{"compound": "UNi2Ge2", "space_group": "I4/mmm", "method": "r2SCAN+SOC", "net magnetic moment [μB/atom]": 0.06}
{"compound": "CS2", "space_group": "P42/mnm", "system": "at 1.5 GPa", "method": "HSE06+D3(BJ)", "mean electron effective mass [m_e]": 0.85}
{"compound": "Hf3NiO", "space_group": "Cmcm", "method": "HSE", "volume [Å³/atom]": 15.5}
{"compound": "Sr4GeSeI2", "space_group": "P2/m", "method": "PBE0", "calculated smallest direct gap [eV]": 1.339, "median energy of the optical transitions [eV]": 5.163}
{"compound": "MgCdHg2Se4", "space_group": "R3m", "system": "R3m order with 10% unlike pairs", "method": "r²SCAN", "remark": "doubtful: the gap is so narrow that the bands may be crossed or inverted", "calculated band gap [eV]": 0.13}
{"compound": "IrCo3Al4", "space_group": "P4/mmm", "method": "WC", "density of states within about 0.2 eV of the Fermi level [states/eV per atom]": 0.473}
{"compound": "Ti4VSe8", "space_group": "C2/m", "method": "HSE", "calculated band gap [eV]": 0.00}
{"compound": "Na2HgSnSSe3", "space_group": "Cm", "method": "r²SCAN", "volume [Å³/atom]": 27.3}
{"compound": "NaGaW2O8", "space_group": "P-3m1", "method": "PET-OMAD-S (machine-learned potential)", "shear modulus (Hill average) [GPa]": 24.98, "Young's modulus (Hill average) [GPa]": 64.51, "elastic constant C11 [GPa]": 130.1, "elastic constant C12 [GPa]": 64.63, "elastic constant C13 [GPa]": 24.94, "elastic constant C33 [GPa]": 49.53}
{"compound": "MgSnSTe", "space_group": "P4/mmm", "system": "at 2 GPa", "method": "GGA-PBEsol", "volume [Å³/atom]": 24.4}
{"compound": "ScFe6Ge4", "space_group": "R-3m", "system": "spins 120° order", "method": "r²SCAN", "remark": "doubtful", "energy relative to the parallel start [meV per Fe atom]": 360.0}
{"compound": "Ca3MgMo4O16", "space_group": "C2", "method": "GGA-PBEsol", "volume [Å³/atom]": 12.2}
{"compound": "Zr2B3", "space_group": "Cmcm", "system": "+1% uniaxial strain along [001]", "method": "vdW-DF2", "calculated band gap [eV]": 0.00}
{"compound": "MgCo6GaC2", "space_group": "Fm-3m", "system": "spins ferromagnetic", "method": "GGA-PBEsol", "lattice constant a [Å]": 7.410, "density [g/cm³]": 7.699, "mean distance to the nearest neighbour [Å]": 2.006}
{"compound": "B2 TaRu", "space_group": "Pm-3m", "method": "HSE", "density of states within about 0.2 eV of the Fermi level [states/eV per atom]": 1.220, "mean Fermi velocity [10⁵ m/s]": 4.106}
{"compound": "C2H6Zn", "space_group": "P21/c", "system": "at 3 GPa", "method": "HSE06+D3", "volume [Å³/atom]": 8.1}